First-principles data

With rev-vdW-DF2, we obtain for the band of the Si-O stretch of OH bonded to Si (mixed with the motion of the slab's own bonds; the lower in wavenumber of 2 such; 4 modes per cell) at the reacting site before the step O-H* + O-Ru(C5H5)* → (O)2Ru* + CpH (earlier: RuCp2 binds at O-H and loses Cp as CpH) on amorphous SiO2 with a surface OH density of 4.1 nm⁻² (lateral cell size 1.5 nm²) (remark: one small patch, and a learned potential made the glass) a bond length averaged over the stretching bonds of 1.637 Å.
With harmonic transition-state theory on optB88-vdW//rev-vdW-DF2, we obtain for the reaction Ni(CH3N(CH3)CH2C(CH3)O)(dmap)* → Ni(dmap)* + CH3N(CH3)CH2C(CH3)O* on Ni/Si-terminated NiSi(010) (axes b < a < c) (dmap: 1-dimethylamino-2-propoxide) (remark: the same calculation in rev-vdW-DF2 missed its lab check on barriers; the saddle has no imaginary mode on a rigid slab; the surface itself rearranges; an earlier saddle may be higher) a log10 of the forward rate constant in s⁻¹ at 200 °C of 8.8, a log10 of the forward rate constant in s⁻¹ at 300 °C of 9.7, a log10 of the forward rate constant in s⁻¹ at 400 °C of 10.3 and a log10 kb (s⁻¹ per site, unit coverages) at 300 °C of -7.8.